AgIn2PSe2 (I-4m2), at 300 K
functional: r2SCAN+rVV10
median group velocity vg of the heat carriers in the direction of maximum thermal conductivity: 1.2 km s⁻¹
median τ of heat-carrying phonons along the κ_max direction: 5.7 ps